Relaxed structures from a DFT study of interstitial Fe in YAl3N4 (Cm)

They can include metastable forms and reference structures, such as a clean host or a free molecule. Learned potentials proposed many of the starting structures, and made any amorphous part.

A periodic cell (Al27FeN36Y9, charge -3, net moment 1 μB), relaxed in HSE06:
73
Lattice="0 -9.8123 0 9.1326 0 5.0285 -8.6343 -4.9061 5.0669" pbc="T T T"
N 0.028 -8.266 1.431
N 0.237 -4.978 1.367
N 0.234 -1.654 1.383
N 2.865 -6.608 2.372
Al 1.786 -4.938 2.402
Al 1.769 -1.695 2.439
Al 1.543 -8.388 2.481
Al -1.435 -8.196 2.534
Al -1.31 -4.934 2.466
N 2.83 -3.314 2.533
Al -1.31 -1.634 2.481
N 2.806 -9.861 2.606
Al 4.736 -9.801 2.664
Al 4.84 -6.568 2.677
Al 4.738 -3.275 2.67
N -1.285 -3.297 3.428
N -1.401 -9.846 3.54
N -1.377 -6.539 3.507
N 5.054 -4.925 3.549
N -4.459 -3.165 3.545
N 5.045 -1.636 3.547
N -4.638 -9.744 3.609
N 5.065 -8.183 3.587
N -4.638 -6.417 3.65
Al -5.5 -11.424 3.769
Al -5.511 -8.088 3.851
Al -5.524 -4.692 3.941
N 1.012 -11.46 4.193
N 0.972 -8.2 4.223
N 1.06 -4.961 4.163
Al 6.614 -4.92 4.513
Al 6.601 -1.612 4.504
Al 0.169 -9.847 4.637
Al 6.617 -8.179 4.556
Al 0.188 -6.55 4.607
Al 0.248 -3.306 4.56
Y 3.19 -8.15 4.726
Y 3.23 -4.864 4.775
Y 3.206 -1.591 4.759
Y -2.795 -13.076 5.071
Y -8.233 -11.551 5.084
Y -2.971 -9.837 5.103
Y -8.323 -8.213 5.068
Y -2.928 -6.531 5.083
Y -8.263 -4.918 5.057
Fe -5.551 -12.632 5.905
N 3.389 -9.763 6.13
N 3.392 -6.527 6.128
N 3.425 -3.242 6.14
N -2.502 -11.447 6.427
N -2.602 -8.185 6.396
N -2.58 -4.913 6.419
N 6.169 -4.896 6.403
N 6.178 -1.585 6.397
N -0.003 -9.792 6.545
N 6.099 -8.144 6.456
N -0.017 -6.536 6.527
N -0.004 -3.281 6.489
Al 5.205 -3.231 6.812
Al 5.128 -9.773 6.855
Al 5.113 -6.486 6.882
Al -0.796 -11.444 7.187
Al 1.822 -9.756 7.186
Al -0.873 -8.168 7.16
Al 1.828 -6.497 7.187
Al -0.851 -4.901 7.172
Al 1.819 -3.245 7.162
N 1.923 -11.402 8.076
N 1.931 -8.124 8.143
N 1.95 -4.864 8.094
N -1.115 -11.459 9.088
N -1.157 -8.172 9.063
N -1.125 -4.895 9.069

A periodic cell (Al27FeN36Y9, charge -3, net moment 5 μB), relaxed in HSE06 with forces of up to 0.12 eV/Å left:
73
Lattice="0 -9.8123 0 9.1326 0 5.0285 -8.6343 -4.9061 5.0669" pbc="T T T"
N 0.107 -8.255 1.448
N 0.23 -4.994 1.378
N 0.238 -1.682 1.391
N 2.843 -6.716 2.399
Al 1.797 -4.999 2.393
Al 1.775 -1.72 2.447
Al 1.626 -8.369 2.507
Al -1.391 -8.193 2.526
Al -1.307 -4.945 2.462
N 2.823 -3.354 2.523
Al -1.302 -1.64 2.477
N 2.804 -9.9 2.65
Al 4.721 -9.836 2.683
Al 4.801 -6.6 2.696
Al 4.726 -3.297 2.675
N -1.267 -3.308 3.417
N -1.383 -9.851 3.523
N -1.376 -6.546 3.516
N -4.592 -9.635 3.566
N 5.064 -8.217 3.592
N -4.621 -6.376 3.628
N 5.041 -4.948 3.558
N 5.049 -1.668 3.569
Al -5.548 -11.246 3.713
N -4.502 -3.07 3.66
Al -5.518 -8.029 3.81
Al -5.542 -4.711 3.932
N 1.022 -11.481 4.207
N 0.984 -8.21 4.24
N 1.074 -4.981 4.166
Al 6.62 -8.178 4.543
Al 6.606 -4.917 4.521
Al 6.608 -1.63 4.524
Al 0.177 -9.856 4.621
Al 0.191 -6.563 4.61
Al 0.266 -3.324 4.552
Y 3.2 -8.144 4.753
Y 3.235 -4.845 4.803
Y 3.212 -1.589 4.786
Y -8.247 -11.539 5.07
Y -2.962 -9.845 5.079
Y -8.292 -8.231 5.072
Y -2.938 -6.547 5.088
Y -8.239 -4.933 5.078
Y -2.713 -3.298 5.069
Fe -5.506 -12.6 5.688
N 3.396 -9.761 6.148
N 3.397 -6.518 6.143
N 3.436 -3.234 6.193
N -2.569 -11.474 6.416
N -2.62 -8.206 6.401
N 6.14 -8.116 6.436
N -2.598 -4.935 6.434
N 6.164 -4.869 6.424
N 6.176 -1.582 6.42
N -0.051 -9.794 6.523
N -0.039 -6.538 6.523
N -0.045 -3.288 6.478
Al 5.161 -9.732 6.831
Al 5.133 -6.464 6.874
Al 5.192 -3.2 6.888
Al 1.774 -9.731 7.148
Al -0.836 -11.442 7.174
Al -0.891 -8.169 7.166
Al 1.803 -6.483 7.174
Al -0.862 -4.915 7.188
Al 1.796 -3.231 7.162
N 1.878 -11.373 8.024
N 1.917 -8.11 8.115
N 1.93 -4.852 8.085
N -1.13 -11.456 9.068
N -1.147 -8.183 9.073
N -1.122 -4.904 9.084

A periodic cell (Al27FeN36Y9, charge -3, net moment 3 μB), relaxed in HSE06 with forces of up to 0.19 eV/Å left:
73
Lattice="0 -9.8123 0 9.1326 0 5.0285 -8.6343 -4.9061 5.0669" pbc="T T T"
N 0.037 -8.256 1.433
N 0.235 -4.968 1.367
N 0.232 -1.652 1.388
N 2.853 -6.616 2.35
Al 1.784 -4.928 2.4
Al 1.766 -1.689 2.443
Al 1.561 -8.376 2.474
Al -1.431 -8.191 2.536
Al -1.313 -4.93 2.465
N 2.829 -3.307 2.534
Al -1.31 -1.633 2.489
N 2.808 -9.862 2.623
Al 4.735 -9.808 2.663
Al 4.845 -6.574 2.672
Al 4.737 -3.277 2.674
N -1.29 -3.298 3.433
N -1.4 -9.839 3.539
N -1.379 -6.534 3.507
N 5.05 -4.932 3.545
N -4.462 -3.169 3.544
N -4.632 -9.748 3.605
N 5.064 -8.187 3.582
N 5.046 -1.639 3.552
N -4.637 -6.423 3.652
Al -5.501 -11.425 3.762
Al -5.512 -8.093 3.855
Al -5.528 -4.698 3.944
N 1.009 -11.459 4.195
N 0.979 -8.195 4.215
N 1.059 -4.958 4.159
Al 6.611 -4.925 4.511
Al 6.601 -1.615 4.51
Al 0.173 -9.841 4.633
Al 6.615 -8.175 4.552
Al 0.19 -6.55 4.604
Al 0.245 -3.304 4.563
Y 3.19 -8.153 4.729
Y 3.23 -4.865 4.776
Y 3.203 -1.59 4.758
Y -2.8 -13.068 5.078
Y -8.235 -11.543 5.088
Y -2.971 -9.844 5.104
Y -8.323 -8.204 5.064
Y -2.928 -6.534 5.084
Y -8.262 -4.918 5.059
Fe -5.551 -12.634 5.897
N 3.392 -9.768 6.133
N 3.389 -6.528 6.13
N 3.425 -3.239 6.141
N -2.492 -11.446 6.428
N -2.603 -8.191 6.398
N -2.579 -4.914 6.418
N 6.166 -4.898 6.401
N 6.179 -1.587 6.403
N 0 -9.788 6.542
N 6.103 -8.14 6.453
N -0.022 -6.538 6.523
N -0.002 -3.285 6.489
Al 5.206 -3.234 6.813
Al 5.133 -9.773 6.854
Al 5.11 -6.487 6.884
Al -0.789 -11.444 7.182
Al 1.822 -9.758 7.187
Al -0.874 -8.169 7.161
Al 1.824 -6.498 7.188
Al -0.851 -4.902 7.174
Al 1.818 -3.25 7.162
N 1.921 -11.405 8.074
N 1.933 -8.127 8.142
N 1.947 -4.868 8.093
N -1.11 -11.458 9.086
N -1.161 -8.176 9.065
N -1.131 -4.893 9.072

A periodic cell (Al27FeN36Y9, charge -1, net moment 3 μB), relaxed in HSE06 with forces of up to 0.16 eV/Å left:
73
Lattice="0 -9.8123 0 9.1326 0 5.0285 -8.6343 -4.9061 5.0669" pbc="T T T"
N 0.274 -4.955 1.355
N 0.268 -1.6 1.354
N 0.031 -8.193 1.458
N 2.826 -6.661 2.303
N 2.815 -3.275 2.338
N 2.812 -9.723 2.412
Al 1.824 -4.932 2.391
Al 1.813 -1.618 2.394
Al 1.528 -8.225 2.518
Al -1.26 -4.926 2.451
Al -1.26 -1.608 2.457
Al -1.421 -8.175 2.559
Al 4.742 -9.789 2.691
Al 4.771 -6.559 2.687
Al 4.69 -3.266 2.664
Al -5.443 -8.137 3.309
N -1.189 -3.273 3.375
N -1.375 -9.842 3.534
N -1.37 -6.503 3.525
N 5.031 -8.171 3.609
N 4.986 -4.916 3.569
N -4.412 -3.23 3.63
N 4.997 -1.622 3.568
N -4.649 -9.8 3.661
N -4.638 -6.486 3.674
Al -5.513 -11.503 3.786
Al -5.527 -4.777 3.862
N 1.099 -11.414 4.171
N 1.126 -4.949 4.171
N 0.988 -8.174 4.269
Al 6.578 -4.914 4.501
Al 0.328 -3.275 4.523
Al 6.58 -1.61 4.505
Al 0.19 -9.832 4.634
Al 6.589 -8.168 4.567
Al 0.194 -6.52 4.624
Y 3.193 -8.169 4.785
Y 3.247 -4.913 4.897
Y 3.229 -1.591 4.856
Y -2.631 -3.256 5.031
Y -8.281 -11.522 5.08
Y -2.943 -9.814 5.1
Y -8.37 -8.182 5.076
Y -2.93 -6.522 5.104
Y -8.276 -4.85 5.07
Fe -5.46 -12.991 5.896
N 3.396 -9.744 6.237
N 3.442 -3.24 6.216
N 3.405 -6.601 6.254
N -2.591 -11.45 6.417
N -2.634 -8.174 6.415
N -2.616 -4.873 6.42
N 6.184 -4.895 6.412
N 6.185 -1.607 6.415
N -0.046 -9.803 6.544
N 6.096 -8.161 6.5
N -0.058 -6.528 6.537
N -0.036 -3.265 6.456
Al 5.19 -9.839 6.888
Al 5.195 -6.47 6.901
Al 5.244 -3.248 6.859
Al -0.869 -11.443 7.178
Al 1.747 -9.802 7.217
Al -0.915 -8.169 7.168
Al 1.742 -6.515 7.216
Al -0.882 -4.887 7.181
Al 1.774 -3.257 7.176
N 1.913 -11.434 8.101
N 1.924 -4.885 8.087
N 1.886 -8.158 8.191
N -1.153 -11.452 9.079
N -1.192 -8.169 9.071
N -1.157 -4.881 9.076

A periodic cell (Al27FeN36Y9, charge +1, net moment 3 μB), relaxed in HSE06:
73
Lattice="0 -9.8123 0 9.1326 0 5.0285 -8.6343 -4.9061 5.0669" pbc="T T T"
Y -0.006 -6.537 0.003
Y -0.006 -3.249 0.003
N 0.162 -8.182 1.347
N 0.152 -4.894 1.333
N 0.163 -1.605 1.346
Al 1.977 -8.055 2.039
Al 1.978 -1.73 2.038
Al 1.852 -4.892 2.083
Al -1.334 -4.896 2.447
Fe 0.533 -9.8 2.514
Al -1.402 -8.116 2.451
Al -1.402 -1.676 2.451
N 4.69 -8.163 3.416
N -1.218 -6.521 3.436
N 4.715 -4.896 3.449
N -1.218 -3.271 3.436
N 4.689 -1.628 3.416
N -1.25 -9.802 3.497
N -4.66 -9.797 3.944
N 1.283 -4.891 3.949
N -4.629 -13.063 3.962
N 1.267 -11.41 3.985
N 1.267 -8.184 3.986
N -4.629 -6.531 3.962
N 7.196 -6.536 3.966
N 7.196 -3.247 3.966
Al -5.522 -11.435 4.455
Al -5.522 -8.16 4.455
Al 6.301 -8.163 4.452
Al 0.39 -6.524 4.472
Al -5.514 -4.892 4.46
Al 6.318 -4.892 4.482
Al 0.39 -3.259 4.472
Al 6.301 -1.62 4.452
Al 0.391 -9.797 4.768
Y 3.214 -11.433 5.041
Y 3.215 -8.166 5.041
Y 3.206 -4.894 5.042
Y -2.708 -13.065 5.053
Y -2.764 -9.801 5.066
Y -2.707 -6.535 5.053
N -2.554 -11.433 6.4
N 3.335 -9.8 6.383
N -2.554 -8.168 6.4
N 3.352 -6.533 6.376
N -2.568 -4.894 6.378
N 3.352 -3.255 6.376
N -5.776 -11.391 6.511
N -5.776 -8.206 6.511
N 6.012 -8.163 6.496
N 0.097 -6.528 6.518
N -5.789 -4.893 6.5
N 6.024 -4.892 6.505
N 0.096 -3.256 6.518
N 6.012 -1.622 6.496
N 0.099 -9.798 6.637
Al 5.045 -9.799 7.12
Al 5.049 -6.519 7.124
Al -0.872 -4.892 7.116
Al 5.049 -3.266 7.124
Al -0.875 -11.453 7.178
Al -0.875 -8.144 7.178
Al -4.01 -11.422 7.526
Al 1.903 -9.802 7.549
Al -4.009 -8.182 7.526
Al 1.876 -6.535 7.484
Al -4.026 -4.896 7.505
Al 1.876 -3.256 7.484
N 1.988 -11.45 8.499
N 1.988 -8.154 8.498
N 2.013 -4.896 8.456
N -1.466 -14.703 8.987
Y 0.481 -4.893 9.983

A periodic cell (Al27FeN36Y9, charge +4), relaxed in HSE06:
73
Lattice="0 -9.8123 0 9.1326 0 5.0285 -8.6343 -4.9061 5.0669" pbc="T T T"
N -0.157 -1.63 1.217
N 0.121 -8.128 1.419
N 0.142 -4.95 1.451
Al 1.887 -8.181 2.021
Al 1.913 -4.89 2.049
Al 1.524 -1.629 1.988
Al -1.306 -8.2 2.539
Al -3.433 -6.551 2.543
Al -1.307 -4.889 2.544
Al -1.398 -11.447 2.554
N 5.037 -8.128 3.401
N 5.021 -4.933 3.406
N -1.23 -9.805 3.511
N -1.715 -6.543 3.478
N -1.219 -3.282 3.512
N 5.04 -1.623 3.487
N 1.272 -1.63 3.849
N -4.646 -9.795 3.895
N 1.405 -8.214 3.941
N -4.764 -6.542 3.887
N -4.635 -3.289 3.906
N 1.475 -4.86 3.984
Al -5.644 -8.237 4.224
Al -5.643 -4.847 4.214
Al -5.465 -11.449 4.408
Al 0.405 -9.834 4.457
Al 0.423 -3.254 4.456
Al 6.529 -8.026 4.611
Al 6.539 -5.045 4.595
Fe 1.236 -6.537 4.742
Y 3.273 -1.676 4.842
Al 6.601 -1.63 4.751
Y 3.48 -8.298 4.92
Y 3.573 -4.887 5.039
Y -8.491 -14.638 5.089
Y -8.436 -11.438 5.106
Y -2.759 -9.691 5.067
Y -8.5 -8.256 5.108
Y -2.745 -3.377 5.074
Al -1.559 -6.542 5.329
N 2.598 -6.599 5.829
N -6.135 -8.095 6.226
Y -4.389 -6.536 6.167
N -6.139 -4.978 6.218
N -2.473 -11.437 6.281
N 3.415 -9.903 6.261
N -2.309 -7.943 6.296
N -2.305 -5.134 6.291
N 3.424 -3.22 6.286
N 0.195 -9.871 6.433
N 0.094 -6.543 6.355
N 0.194 -3.21 6.431
N -5.744 -11.445 6.505
N 6.038 -8.175 6.505
N 6.029 -4.915 6.494
N 6.056 -1.635 6.578
Al -0.791 -11.444 7.08
Al 5.074 -9.842 7.104
Al -0.531 -8.27 7.104
Al -0.524 -4.817 7.102
Al 5.086 -3.232 7.12
Al -3.896 -11.439 7.442
Al 1.931 -9.897 7.36
Al 1.807 -6.557 7.443
Al 1.925 -3.197 7.36
Al -2.962 -8.206 7.989
Al -2.948 -4.859 7.987
N 1.871 -8.213 8.276
N 1.875 -4.891 8.254
N 2.062 -11.456 8.425
N -1.19 -11.442 9.023
N -1.342 -8.215 8.983
N -1.338 -4.863 8.983

A periodic cell (Al27FeN36Y9, charge +4, net moment 4 μB), relaxed in HSE06 with forces of up to 0.14 eV/Å left:
73
Lattice="0 -9.8123 0 9.1326 0 5.0285 -8.6343 -4.9061 5.0669" pbc="T T T"
N -0.162 -1.634 1.203
N 0.134 -8.142 1.411
N 0.149 -4.94 1.437
Al 1.913 -8.205 1.996
Al 1.929 -4.867 2.021
Al 1.516 -1.631 1.986
Al -1.281 -8.214 2.544
Al -1.284 -4.876 2.548
Al -1.385 -11.45 2.557
Al -3.387 -6.547 2.565
N 5.038 -8.121 3.424
N 5.027 -4.95 3.428
N -1.206 -9.81 3.519
N -1.629 -6.545 3.519
N -1.199 -3.28 3.521
N 5.03 -1.629 3.509
N 1.272 -1.632 3.846
N -4.64 -9.793 3.893
N 1.468 -8.275 3.894
N -4.713 -6.543 3.9
N 1.523 -4.796 3.927
N -4.632 -3.289 3.902
Al -5.63 -8.223 4.202
Al -5.625 -4.862 4.195
Al -5.461 -11.448 4.405
Al 0.434 -9.842 4.46
Al 0.446 -3.247 4.46
Al 6.533 -8.021 4.628
Fe 1.107 -6.539 4.636
Al 6.538 -5.052 4.618
Al 6.607 -1.632 4.77
Y 3.464 -8.294 4.916
Y 3.263 -1.665 4.854
Y 3.521 -4.866 5
Y -8.483 -14.645 5.072
Y -8.428 -11.438 5.109
Y -2.747 -9.702 5.064
Y -8.487 -8.258 5.085
Y -2.739 -3.372 5.07
Al -1.623 -6.541 5.385
N 2.531 -6.585 5.746
N -6.14 -8.084 6.192
Y -4.414 -6.532 6.188
N -6.149 -4.99 6.185
N -2.47 -11.44 6.292
N 3.422 -9.895 6.268
N -2.356 -7.96 6.317
N -2.351 -5.117 6.314
N 3.43 -3.218 6.288
N 0.193 -9.861 6.439
N 0.019 -6.541 6.428
N 0.193 -3.217 6.44
N -5.733 -11.445 6.499
N 6.064 -8.167 6.531
N 6.056 -4.922 6.525
N 6.063 -1.636 6.595
Al -0.786 -11.444 7.089
Al 5.082 -9.842 7.106
Al -0.566 -8.273 7.122
Al -0.56 -4.81 7.121
Al 5.092 -3.237 7.118
Al 1.933 -9.89 7.362
Al 1.754 -6.555 7.382
Al 1.93 -3.205 7.363
Al -3.891 -11.443 7.456
Al -2.985 -8.215 8.016
Al -2.976 -4.86 8.013
N 1.889 -8.19 8.246
N 1.894 -4.912 8.232
N 2.064 -11.456 8.424
N -1.354 -14.669 8.994
N -1.187 -11.443 9.031
N -1.356 -8.223 8.995

A periodic cell (Al27FeN36Y9, charge +4, net moment 2 μB), relaxed in DD-RSH-CAM:
73
Lattice="0 -9.8123 0 9.1326 0 5.0285 -8.6343 -4.9061 5.0669" pbc="T T T"
Y 0.025 -9.779 0.033
Y 0.028 -3.354 0.04
N 0.144 -1.659 1.287
N 0.209 -8.053 1.425
N 0.208 -5.089 1.437
N 2.731 -6.561 1.531
Al 2.118 -8.34 1.993
Al 2.118 -4.784 2.038
Al 1.853 -1.655 2.052
Al -1.44 -8.276 2.405
Al -1.452 -4.841 2.407
Al -1.359 -1.652 2.404
Fe 0.644 -6.556 2.578
N -1.222 -9.83 3.397
N 4.672 -8.221 3.395
N -1.09 -6.555 3.399
N 4.67 -4.897 3.39
N -1.221 -3.286 3.393
N 4.753 -1.653 3.445
N -4.651 -9.831 3.943
N 1.254 -8.023 3.868
N -4.609 -6.557 3.926
N 1.261 -5.047 3.898
N -4.648 -3.279 3.946
N 1.287 -1.645 3.911
Al -5.539 -11.461 4.343
Al 0.353 -9.855 4.436
Al -5.509 -8.184 4.421
Al 6.291 -8.205 4.42
Al -5.505 -4.931 4.415
Al 6.295 -4.907 4.413
Al 0.359 -3.259 4.438
Al 6.348 -1.651 4.478
Al 0.447 -6.527 4.866
Y -2.73 -9.819 5.033
Y 3.203 -8.189 5.022
Y -2.677 -6.56 5.008
Y 3.224 -4.921 5.038
Y -2.725 -3.296 5.032
Y 3.224 -1.649 5.019
N -2.589 -11.464 6.347
N 3.341 -9.813 6.35
N -2.541 -8.163 6.36
N 3.309 -6.562 6.366
N -2.541 -4.953 6.359
N 3.344 -3.291 6.356
N 0.098 -9.806 6.451
N 6.014 -8.186 6.479
N -5.771 -8.131 6.482
N -5.763 -4.998 6.475
N 6.008 -4.927 6.477
N 0.096 -3.299 6.456
N 6.017 -1.648 6.491
N 0.097 -6.553 6.654
Al -0.879 -11.461 7.058
Al 5.034 -9.841 7.101
Al 5.02 -6.562 7.094
Al 5.036 -3.263 7.104
Al -0.874 -8.214 7.174
Al -0.877 -4.894 7.175
Al -3.965 -11.467 7.549
Al 1.87 -9.81 7.452
Al -3.974 -8.144 7.505
Al -3.97 -4.974 7.507
Al 1.869 -3.301 7.452
Al 1.899 -6.558 7.569
N 1.969 -11.461 8.419
N 1.972 -8.205 8.511
N 1.977 -4.908 8.506
N -1.494 -11.461 8.939
N -1.395 -14.705 9.034
N -1.391 -8.217 9.036
Y 0.436 -11.475 9.908

A periodic cell (Al27FeN36Y9, charge +4, net moment 4 μB), relaxed in DD-RSH-CAM with forces of up to 0.11 eV/Å left:
73
Lattice="0 -9.8123 0 9.1326 0 5.0285 -8.6343 -4.9061 5.0669" pbc="T T T"
Y 0.022 -9.775 0.049
Y 0.022 -3.354 0.051
N 0.158 -1.657 1.284
N 0.23 -8.03 1.43
N 0.219 -5.107 1.426
Al 2.176 -8.288 1.965
Al 2.168 -4.823 1.99
Al 1.87 -1.651 2.042
Al -1.478 -8.257 2.438
Al -1.48 -4.866 2.432
Al -1.356 -1.655 2.393
Fe 0.555 -6.567 2.601
N -1.214 -9.834 3.381
N 4.664 -8.208 3.4
N 4.67 -4.905 3.392
N -1.209 -3.288 3.376
N 4.758 -1.651 3.444
N -1.191 -6.554 3.477
N -4.638 -9.821 3.931
N 1.23 -8.017 3.878
N -4.661 -6.554 3.911
N 1.248 -5.076 3.889
N -4.633 -3.286 3.933
N 1.294 -1.648 3.899
Al -5.509 -11.46 4.359
Al 0.354 -9.866 4.431
Al -5.52 -8.191 4.409
Al 6.287 -8.198 4.424
Al -5.517 -4.918 4.407
Al 6.294 -4.911 4.417
Al 0.367 -3.261 4.425
Al 6.353 -1.651 4.481
Al 0.382 -6.528 4.917
Y -2.718 -9.818 5.024
Y 3.19 -8.184 5.022
Y 3.213 -4.929 5.029
Y -2.71 -3.298 5.022
Y 3.229 -1.651 5.019
Y -2.778 -6.556 5.055
N -2.563 -11.465 6.33
N 3.349 -9.808 6.34
N 3.347 -3.301 6.345
N 0.112 -9.808 6.448
N -2.533 -8.186 6.376
N 3.298 -6.562 6.366
N -2.533 -4.926 6.379
N -5.779 -11.461 6.531
N 6.009 -8.178 6.474
N -5.761 -8.135 6.476
N -5.757 -4.98 6.474
N 6.002 -4.934 6.469
N 0.109 -3.304 6.452
N 6.018 -1.649 6.484
N 0.097 -6.552 6.702
Al -0.869 -11.463 7.045
Al 5.039 -9.841 7.096
Al 5.01 -6.558 7.096
Al 5.039 -3.268 7.096
Al -0.873 -8.219 7.186
Al -0.875 -4.888 7.192
Al 1.88 -9.815 7.447
Al 1.877 -3.3 7.446
Al -3.955 -11.464 7.516
Al -3.964 -8.154 7.519
Al -3.963 -4.96 7.521
Al 1.902 -6.559 7.586
N 1.995 -11.463 8.418
N 1.96 -8.219 8.514
N 1.963 -4.896 8.514
N -1.493 -11.46 8.93
N -1.395 -14.698 9.049
N -1.391 -8.221 9.044
Y 0.439 -11.475 9.877

A periodic cell (Al27FeN36Y9, charge +3, net moment 1 μB), relaxed in DD-RSH-CAM with forces of up to 0.22 eV/Å left:
73
Lattice="0 -9.8123 0 9.1326 0 5.0285 -8.6343 -4.9061 5.0669" pbc="T T T"
Y 0.016 -9.771 0.031
Y 0.014 -3.349 0.03
N 0.147 -1.653 1.289
N 0.208 -8.059 1.404
N 0.208 -5.056 1.405
N 2.724 -6.558 1.523
Al 2.052 -8.335 2.021
Al 2.052 -4.78 2.022
Al 1.853 -1.651 2.055
Al -1.409 -8.252 2.421
Al -1.41 -4.861 2.421
Al -1.349 -1.65 2.411
Fe 0.66 -6.557 2.559
N -1.219 -9.831 3.4
N 4.68 -8.213 3.399
N -1.072 -6.556 3.414
N 4.681 -4.9 3.399
N -1.218 -3.281 3.4
N 4.743 -1.65 3.439
N 1.263 -8.07 3.89
N -4.62 -6.556 3.928
N 1.262 -5.04 3.891
N 1.293 -1.65 3.918
N -4.646 -9.831 3.952
N -4.646 -3.28 3.953
Al -5.541 -11.462 4.379
Al 0.37 -9.837 4.43
Al -5.512 -8.185 4.429
Al 6.298 -8.201 4.422
Al -5.511 -4.928 4.428
Al 6.3 -4.912 4.422
Al 0.37 -3.277 4.432
Al 6.339 -1.65 4.47
Al 0.423 -6.555 4.814
Y -2.72 -9.816 5.032
Y 3.207 -8.193 5.024
Y -2.681 -6.558 4.989
Y 3.208 -4.921 5.024
Y -2.72 -3.3 5.031
Y 3.225 -1.652 5.023
N -2.594 -11.465 6.349
N 3.346 -9.816 6.354
N -2.546 -8.162 6.355
N 3.319 -6.558 6.361
N -2.546 -4.954 6.355
N 3.348 -3.3 6.354
N 0.096 -9.814 6.462
N 6.023 -8.185 6.486
N -5.775 -8.134 6.487
N -5.774 -4.981 6.486
N 6.022 -4.928 6.485
N 0.095 -3.299 6.464
N 6.017 -1.65 6.49
N 0.101 -6.557 6.631
Al -0.883 -11.462 7.071
Al 5.041 -9.837 7.107
Al 5.029 -6.556 7.094
Al 5.042 -3.274 7.108
Al -0.877 -8.212 7.164
Al -0.877 -4.902 7.164
Al -3.994 -11.463 7.533
Al 1.873 -9.813 7.457
Al -3.982 -8.151 7.501
Al -3.982 -4.963 7.501
Al 1.874 -3.301 7.456
Al 1.901 -6.557 7.554
N 1.98 -11.464 8.422
N 1.976 -8.203 8.506
N 1.976 -4.911 8.506
N -1.478 -11.462 8.951
N -1.404 -8.211 9.025
N -1.402 -4.899 9.026
Y 0.453 -11.46 9.93

A periodic cell (Al27FeN36Y9, charge +3, net moment 5 μB), relaxed in DD-RSH-CAM with forces of up to 0.17 eV/Å left:
73
Lattice="0 -9.8123 0 9.1326 0 5.0285 -8.6343 -4.9061 5.0669" pbc="T T T"
Y 0.012 -9.797 0.014
Y 0.012 -3.321 0.013
N 0.159 -1.652 1.296
N 0.197 -8.086 1.37
N 0.197 -5.031 1.37
Al 2.087 -8.333 2.006
Al 2.085 -4.78 2.007
Al 1.862 -1.65 2.053
Al -1.445 -8.274 2.41
Al -1.446 -4.843 2.41
Al -1.338 -1.652 2.412
Fe 0.551 -6.558 2.557
N -1.209 -9.834 3.398
N 4.683 -8.21 3.392
N 4.684 -4.906 3.392
N -1.209 -3.282 3.398
N 4.746 -1.652 3.44
N -1.17 -6.558 3.458
N -4.635 -9.825 3.947
N 1.27 -8.092 3.93
N -4.644 -6.555 3.92
N 1.269 -5.017 3.93
N -4.635 -3.284 3.947
N 1.291 -1.649 3.913
Al -5.519 -11.461 4.382
Al 0.383 -9.833 4.439
Al -5.514 -8.189 4.421
Al 6.295 -8.198 4.417
Al -5.514 -4.922 4.42
Al 6.296 -4.913 4.416
Al 0.383 -3.279 4.44
Al 6.339 -1.649 4.475
Al 0.43 -6.554 4.883
Y -2.707 -9.82 5.027
Y 3.225 -8.191 5.025
Y -2.745 -6.558 5.033
Y 3.225 -4.924 5.024
Y -2.708 -3.296 5.026
Y 3.221 -1.651 5.018
N -2.586 -11.464 6.34
N 3.353 -9.821 6.351
N -2.541 -8.18 6.369
N 3.316 -6.558 6.365
N -2.542 -4.936 6.368
N 3.354 -3.294 6.351
N 0.098 -9.815 6.476
N 6.005 -8.185 6.474
N -5.761 -8.129 6.483
N -5.76 -4.984 6.482
N 6.005 -4.927 6.475
N 0.097 -3.297 6.477
N 6.025 -1.65 6.49
N -5.845 -11.462 6.568
N 0.1 -6.556 6.679
Al -0.884 -11.462 7.057
Al 5.042 -9.846 7.105
Al 5.023 -6.556 7.099
Al 5.043 -3.266 7.105
Al -0.879 -8.217 7.175
Al -0.88 -4.894 7.175
Al 1.88 -9.817 7.45
Al 1.881 -3.3 7.449
Al -3.996 -11.464 7.514
Al -3.975 -8.158 7.512
Al -3.975 -4.959 7.512
Al 1.913 -6.558 7.566
N 2.004 -11.465 8.418
N 1.983 -8.213 8.499
N 1.982 -4.904 8.499
N -1.488 -11.46 8.938
N -1.41 -14.709 9.03
N -1.411 -8.212 9.03
Y 0.449 -11.464 9.881
